- BaGaGeH (P3m1), (11-20) surface, 10.8 Å film: HISS+SOC theoretical minimum direct band gap 1.317 eV
- (010)-oriented Cd2 Cs2 Sn1 Te4 surface (C2/m), 4.6 Å thick layer: HSE06 theoretical minimum direct band gap 2.120 eV
- Pb2CdO2Cl2 (C2/m): HSE06 theoretical minimum direct band gap 3.494 eV
- (112̄0)-oriented Mg1 S4 Te1 Zn4 surface (R3m), 5.9 Å thick layer: r2SCAN theoretical minimum direct band gap 2.698 eV
- PbGe2F6 (C2/m), (010) surface, 13.9 Å film: HISS+SOC theoretical minimum direct band gap 4.614 eV
- (010)-oriented ordered Sc₀.₆Ga₀.₄N surface (Immm), 6.7 Å thick layer: HISS theoretical minimum direct band gap 2.545 eV
- 2H-tungsten ditelluride (P6₃/mmc), sheet, N = 2 layers: HSE06 theoretical minimum direct band gap 1.410 eV
- (100)-oriented Bi1 Cs1 Mg1 surface (P4/nmm), 10.0 Å thick layer: HSE06 theoretical minimum direct band gap 1.127 eV